First-principles data

* FeF3(01-12) slab at its fivefold-coordinated site, reaction Fe* + 3 F* + 2 Sn(acac)2(g) → Fe vacancy + FeF(acac)2(g) + 2 SnF(acac)(g) at a top Fe atom (originally bonded to 5 F), 1.33 nm² cell: r2SCAN+rVV10 (remark: this method missed its lab check on which materials etch) overall reaction energy per atom removed 3.22 eV
* (111)-oriented SrF2 surface, reaction Sr* + 2 F* + 2 CF3COOH(g) → Sr vacancy + Sr(CF3COO)2(g) + 2 HF(g) at a top Sr atom (originally bonded to 7 F), 1.29 nm² cell: r2SCAN+rVV10 (remark: this method missed its lab check on which materials etch) overall reaction energy per atom removed 5.68 eV
* ZrF4 bulk phase (C2/c), etch reaction ZrF4(s) + en(g) → ZrF4(en)(g) (en = ethylenediamine): r2SCAN+rVV10 overall reaction energy per atom removed 0.69 eV
* clean Y2O3(111) slab with the bixbyite structure, reaction Y* + 3 CF3COOH(g) → Y vacancy holding 3 H + Y(CF3COO)3(g) at a top Y atom (originally bonded to 5 O), 1.94 nm² cell: ωB97M-V//r2SCAN+rVV10 (remark: r2SCAN+rVV10 missed its lab check on which materials etch) overall reaction energy per atom removed -0.89 eV
* GaF3(01-12) slab at its fivefold-coordinated site, reaction Ga* + 3 F* + 2 iPrOH(g) → Ga vacancy + GaF(OiPr)2(g) + 2 HF(g) at a top Ga atom (originally bonded to 5 F), 2.01 nm² cell: RPBE//r2SCAN+rVV10 (remark: r2SCAN+rVV10 missed its lab check on which materials etch) overall reaction energy per atom removed 2.88 eV
* clean α-Al2O3(0001), reaction Al* + 3 HCl(g) + CH3CN(g) → Al vacancy holding 3 H + AlCl3(CH3CN)(g) at a top Al atom (originally bonded to 3 O), 1.37 nm² cell: ωB97M-V//r2SCAN+rVV10 (remark: not checked against measurements) overall reaction energy per atom removed -2.48 eV
* CuBr bulk phase (F-43m), etch reaction CuBr(s) + TMEDA(g) → CuBr(TMEDA)(g) (TMEDA = tetramethylethylenediamine): ωB97M-V//r2SCAN+rVV10 (remark: only r2SCAN+rVV10 has a lab check's verdict) overall reaction energy per atom removed 0.29 eV
* CuCl2(001), reaction Cu* + 2 Cl* + 2 Htfac(g) → Cu vacancy + Cu(tfac)2(g) + 2 HCl(g) (tfac = trifluoroacetylacetonate) at a top Cu atom (originally bonded to 4 Cl), 1.67 nm² cell: HSE06-D3(BJ)//r2SCAN+rVV10 (remark: r2SCAN+rVV10 missed its lab check on which materials etch; a lower magnetic state may exist; its electronic state is in doubt) overall reaction energy per atom removed 3.27 eV